Computed values

1. single Re atom on a freestanding h-BN sheet, one layer thick, with one B atom removed, adsorption site, 71-atom periodic sheet: r2SCAN+rVV10 highest occupied eigenvalue aligned to the electrostatic vacuum potential on the atom's side -3.70 eV, bottom empty electronic level, measured from the vacuum level on the side where the atom sits -2.67 eV
2. isolated Sc atom on suspended single-layer h-BN with a V_B defect whose 3 nearest-neighbour atoms are replaced by O, adsorption site, 71-atom periodic sheet: r2SCAN+rVV10 highest occupied eigenvalue aligned to the electrostatic vacuum potential on the atom's side -2.48 eV, bottom empty electronic level, measured from the vacuum level on the side where the atom sits -1.71 eV
3. one platinum atom on an unsupported 1H-MoSe<sub>2</sub> monolayer with a pair of selenium vacancies stacked directly above one another in the two faces, adsorption site, 79-atom periodic sheet: r2SCAN+rVV10 highest occupied eigenvalue aligned to the electrostatic vacuum potential on the atom's side -5.50 eV, bottom empty electronic level, measured from the vacuum level on the side where the atom sits -4.29 eV
4. single Ga atom on a freestanding h-BN sheet, one layer thick, with one N atom removed, relaxed adsorption geometry, approach from above, periodic sheet of 71 atoms: HSE06+rVV10 on r2SCAN+rVV10 geometries highest occupied eigenvalue aligned to the electrostatic vacuum potential on the atom's side -4.69 eV, bottom empty electronic level, measured from the vacuum level on the side where the atom sits -2.36 eV
5. Au adatom on a free-standing 1H-WS<sub>2</sub> monolayer containing a single top-layer S vacancy, relaxed adsorption geometry, approach from above, periodic sheet of 80 atoms: r2SCAN+rVV10 highest occupied eigenvalue aligned to the electrostatic vacuum potential on the atom's side -4.62 eV, bottom empty electronic level, measured from the vacuum level on the side where the atom sits -4.30 eV
6. one tungsten atom on an unsupported 1H-MoTe<sub>2</sub> monolayer with a pair of tellurium vacancies stacked directly above one another in the two faces, adsorption site, 61-atom periodic sheet: r2SCAN+rVV10 highest occupied eigenvalue aligned to the electrostatic vacuum potential on the atom's side -4.70 eV, bottom empty electronic level, measured from the vacuum level on the side where the atom sits -4.07 eV
7. one Sb atom on free-standing monolayer 1H-WSe2 with two Se vacancies, one in each face and as close as they can be, where it lands, in a periodic sheet of 79 atoms: HSE06+rVV10 on r2SCAN+rVV10 geometries highest occupied eigenvalue aligned to the electrostatic vacuum potential on the atom's side -5.43 eV, bottom empty electronic level, measured from the vacuum level on the side where the atom sits -4.87 eV
8. lone Al atom on unsupported monolayer 1H-MoS<sub>2</sub> with one S vacancy on the upper face, under 6% in-plane biaxial tension, relaxed adsorption geometry, approach from above, periodic sheet of 80 atoms: HSE06+rVV10 on r2SCAN+rVV10 geometries highest occupied eigenvalue aligned to the electrostatic vacuum potential on the atom's side -6.00 eV, bottom empty electronic level, measured from the vacuum level on the side where the atom sits -5.67 eV
9. single Ti atom on suspended single-layer GaSe with one V_Se in the top face, relaxed adsorption geometry, approach from above, periodic sheet of 63 atoms: HSE06+rVV10 on r2SCAN+rVV10 geometries highest occupied eigenvalue aligned to the electrostatic vacuum potential on the atom's side -5.21 eV, bottom empty electronic level, measured from the vacuum level on the side where the atom sits -3.79 eV
10. Ca single atom on pristine 1T-phase PtSe<sub>2</sub> monolayer, free-standing, adsorption site, 48-atom periodic sheet: r2SCAN+rVV10 highest occupied eigenvalue aligned to the electrostatic vacuum potential on the atom's side -4.18 eV, bottom empty electronic level, measured from the vacuum level on the side where the atom sits -3.65 eV
11. one Ir atom on free-standing monolayer GaSe with one Se vacancy in the upper face, where it lands from above, in a periodic sheet of 63 atoms: HSE06+rVV10 on r2SCAN+rVV10 geometries highest occupied eigenvalue aligned to the electrostatic vacuum potential on the atom's side -6.28 eV, bottom empty electronic level, measured from the vacuum level on the side where the atom sits -4.96 eV
12. one Ir adatom on freestanding monolayer h-BN with a single V_B, in-plane lattice expanded by 6% biaxially, adsorption site, 71-atom periodic sheet: r2SCAN+rVV10 highest occupied eigenvalue aligned to the electrostatic vacuum potential on the atom's side -5.26 eV, bottom empty electronic level, measured from the vacuum level on the side where the atom sits -3.12 eV
13. free-standing pristine monolayer 1T-HfS2: r2SCAN+rVV10 energy of the highest occupied state referenced to the vacuum level -6.69 eV, vacuum-referenced LUMO energy -5.09 eV
14. Na adatom on a free-standing 1H-MoTe<sub>2</sub> monolayer containing a single top-layer Te vacancy, relaxed adsorption geometry, approach from above, periodic sheet of 62 atoms: r2SCAN+rVV10 highest occupied eigenvalue aligned to the electrostatic vacuum potential on the atom's side -4.49 eV, bottom empty electronic level, measured from the vacuum level on the side where the atom sits -3.84 eV
15. Zn single atom on divacancy-defective freestanding h-BN monolayer, adsorption site, 70-atom periodic sheet: r2SCAN+rVV10 highest occupied eigenvalue aligned to the electrostatic vacuum potential on the atom's side -5.86 eV, bottom empty electronic level, measured from the vacuum level on the side where the atom sits -2.43 eV
16. single Cr atom on a freestanding h-BN sheet, one layer thick, with one N atom removed, relaxed adsorption geometry, approach from above, periodic sheet of 71 atoms: r2SCAN+rVV10 highest occupied eigenvalue aligned to the electrostatic vacuum potential on the atom's side -3.93 eV, bottom empty electronic level, measured from the vacuum level on the side where the atom sits -2.53 eV
17. one hafnium atom on an unsupported 1H-MoS<sub>2</sub> monolayer with a pair of sulfur vacancies stacked directly above one another in the two faces, adsorption site, 79-atom periodic sheet: HSE06+rVV10 on r2SCAN+rVV10 geometries highest occupied eigenvalue aligned to the electrostatic vacuum potential on the atom's side -5.84 eV, bottom empty electronic level, measured from the vacuum level on the side where the atom sits -4.10 eV
18. Cu single atom on a free-standing 1H-MoS<sub>2</sub> monolayer with a single O-for-S substitution in the top S layer, relaxed adsorption geometry, approach from above, periodic sheet of 81 atoms: HSE06+rVV10 on r2SCAN+rVV10 geometries highest occupied eigenvalue aligned to the electrostatic vacuum potential on the atom's side -4.60 eV, bottom empty electronic level, measured from the vacuum level on the side where the atom sits -4.13 eV
19. one Ag atom on free-standing single-layer 1H-MoS<sub>2</sub> with 3 vacant S columns around one ring, adsorption site, 75-atom periodic sheet: HSE06+rVV10 on r2SCAN+rVV10 geometries highest occupied eigenvalue aligned to the electrostatic vacuum potential on the atom's side -5.82 eV, bottom empty electronic level, measured from the vacuum level on the side where the atom sits -5.03 eV
20. one molybdenum atom on an unsupported 1H-WSe<sub>2</sub> monolayer with a pair of selenium vacancies stacked directly above one another in the two faces, adsorption site, 79-atom periodic sheet: HSE06+rVV10 on r2SCAN+rVV10 geometries highest occupied eigenvalue aligned to the electrostatic vacuum potential on the atom's side -5.04 eV, bottom empty electronic level, measured from the vacuum level on the side where the atom sits -3.81 eV
21. Fe single atom on pristine 1T-phase PtS<sub>2</sub> monolayer, free-standing, adsorption site, 48-atom periodic sheet: r2SCAN+rVV10 (remark: the spin state depends on the k-mesh) highest occupied eigenvalue aligned to the electrostatic vacuum potential on the atom's side -5.10 eV, bottom empty electronic level, measured from the vacuum level on the side where the atom sits -4.70 eV
22. lone platinum adatom on suspended monolayer 1H-MoS<sub>2</sub> with a molybdenum monovacancy, adsorption site, 80-atom periodic sheet: HSE06+rVV10 on r2SCAN+rVV10 geometries highest occupied eigenvalue aligned to the electrostatic vacuum potential on the atom's side -5.68 eV, bottom empty electronic level, measured from the vacuum level on the side where the atom sits -4.83 eV
23. one Zr atom on a perfect hexagonal SiO<sub>2</sub> bilayer sheet without a substrate, adsorption site, 84-atom periodic sheet: r2SCAN+rVV10 highest occupied eigenvalue aligned to the electrostatic vacuum potential on the atom's side -2.65 eV, bottom empty electronic level, measured from the vacuum level on the side where the atom sits -2.34 eV
24. lone tantalum atom on a free-standing one-layer 1H-MoS<sub>2</sub> membrane with a small pore of two neighbouring missing S columns, adsorption site, 77-atom periodic sheet: HSE06+rVV10 on r2SCAN+rVV10 geometries highest occupied eigenvalue aligned to the electrostatic vacuum potential on the atom's side -5.67 eV, bottom empty electronic level, measured from the vacuum level on the side where the atom sits -4.76 eV